Crystal & Symmetry & Functional & Remark & Formation energy [eV per atom] \\
\hline
Al2InB3P3Sb3 & P31m & r2SCAN meta-GGA & - & -0.09 \\
hexagonal PtV$_{3}$Zr$_{2}$ & P6$_{3}$/mmc & r2SCAN meta-GGA & - & -0.46 \\
triclinic AuBrGaI$_{3}$ & P1 & rev-vdW-DF2 & - & -0.62 \\
cubic Cu$_{4}$MgY & F$\bar{4}$3m & r²SCAN-L & - & -0.23 \\
hexagonal AlCoGa$_{3}$RuSc$_{3}$ & P$\bar{6}$ & optPBE-vdW & - & -0.57 \\
TaFe2Pt & I-4m2 & r2SCAN meta-GGA & doubtful: it includes the strain energy of another functional's geometry & -0.27 \\
orthorhombic GeSc$_{2}$Zn$_{3}$ & Fmmm & vdW-DF3-opt2 & - & -0.51 \\
trigonal Mo$_{2}$Ta$_{3}$W$_{4}$ & P$\bar{3}$m1 & DFT (PBEsol) & - & -0.08 \\